crystal, symmetry, case, theory, remark, result
hexagonal La2O3, P-3m1, "Al on La's site next to interstitial O, in its lowest form at each charge", HSE06, the pair may not be bound; not checked against measurements, "lowest eigenvalue of the elastic dipole tensor in charge state 0 (positive for lattice expansion) -12.0 eV; intermediate eigenvalue of the elastic dipole tensor in charge state 0 (positive for lattice expansion) -6.2 eV; elastic dipole tensor, max. principal value (q = 0, > 0 for expansion) 3.6 eV"
six-coordinate site of α-AlF3(01-12), -, "ligand transfer F* + BCl3 → Cl* + BFCl2, which hands Cl to a top Al atom (originally bonded to 6 F; already with 2 Cl in place of as many F), periodic surface cell, 1.92 nm² in area", HSE06-D3(BJ)//r2SCAN+rVV10, not checked against measurements; a state may be metastable, "ΔE_rxn (separated reactants → separated products, lowest-energy surface configuration found) 0.52 eV"
V_O defect in amorphous InGaZnO4 generated with a cooling rate of 270 K/ps, -, "N = 168 atoms, sample 6", HSE06 + transition-state theory with r2SCAN prefactors, a learned potential made the glass; not checked against measurements, "log10 D (cm²/s) at 100 °C, q = +2 -18.8; log10 D (cm²/s) at 200 °C, q = +2 -15.1; log10 D (cm²/s) at 300 °C, q = +2 -12.6; log10 D (cm²/s) at 400 °C, q = +2 -10.9"
Ni3Sn-type La3Al, P6_3/mmc, r²SCAN geometry, LAK, -, average Fermi velocity 3.86 ×10⁵ m/s
hydrogenated amorphous silicon nitride (SiN:H) with 20% H, -, -, DD-PBE0 on r2SCAN+rVV10 cells, the glass is a bond-switching model, calculated Eg (tail states included) 6.19 eV
"Gd-substituted AlN in the zinc blende structure, with a Gd cation site fraction of 33.3%", -, "cell and ions relaxed to zero stress, single Al32Gd16N48 SQS cell", r2SCAN+rVV10, not checked against measurements, energy relative to the wurtzite phase 83.9 meV per formula unit
β-Si3N4(0001) with 6.0 F and 6.0 NH per nm², -, "band of the antisymmetric Si-N stretch of NH bonded to two Si (mixed with the bend of NH bonded to two Si; motion of the slab's own bonds; 9 modes per cell), 1.5 nm² cell", r2SCAN+rVV10, such values missed their lab check in r2SCAN+rVV10, intensity-weighted band center in the harmonic approximation 962 cm-1
gaseous In(OMe)2⁺, -, cation of: dimethoxoindium, ωB97M-V//ωB97X-D3(BJ), -, ground-state multiplicity 1
rutile NbO2, P42/mnm, r2SCAN structure, r2SCAN+SOC + Boltzmann transport with a constant mean free path, the same calculation in r2SCAN missed its lab check; the lattice has imaginary phonons at 295 K in one or more functionals; so anisotropic that a polycrystal's value can lie far from the mean, apparent carrier concentration from the magnitude of the mean Hall coefficient at 295 K 4.12 ×10²² cm⁻³; Hall mobility μH at 295 K per nanometer of mean free path 1.32 cm² V⁻¹ s⁻¹
alpha-quartz SiO2, -, "complex of As substituting for Si and an O vacancy (As_Si–V_O), spin magnetic moments of 0 and 1 μB in charge states +1 and 0, respectively, metastable in charge state 0", HSE06, such values missed their lab check, energy released on relaxing charge state +1 from the equilibrium geometry of charge state 0 to its own 2.93 eV
"(Sc, F)-codoped Pbcn Hf0.5Zr0.5O2 with 6.25% of the cations replaced by Sc and 3.12% of the anions by F", -, "cell and ions relaxed to zero stress, single Hf15Zr15Sc2O62F2 SQS cell", r2SCAN+rVV10, not checked against measurements, smallest of the three pseudocubic lattice parameters 4.945 Å; intermediate pseudocubic lattice parameter 5.211 Å; length of the longest pseudocubic cell edge 5.697 Å
amorphous In-Ga-Zn oxide (In:Ga:Zn = 1:3:2), -, "Ga atom (neighbours O at 1.77, 1.79 and 1.82 Å; nearest metal Ga at 3.04 Å; 2.17 Å from the defect) at an O vacancy (charge +1; the missing O was bonded to 2 Ga and 1 Zn; nearest metals Ga at 1.9 Å, Zn at 2.0 Å, Ga at 2.2 Å, Ga at 3.7 Å and Zn at 3.9 Å)", HSE06 on r2SCAN geometries, not checked against measurements; a learned potential made the glass; this method's Ga and In couplings were 30 to 70% too small in two measured radicals; the isotropic part lacks core polarization; this form is never the stable one in HSE06, isotropic component of the ⁶⁹Ga hyperfine coupling tensor 93.0 MHz; smallest-magnitude principal value of the ⁶⁹Ga hyperfine tensor 78.0 MHz; gallium-69 principal hyperfine parameter A of intermediate magnitude 81.0 MHz; largest-magnitude principal value of the ⁶⁹Ga hyperfine tensor 119 MHz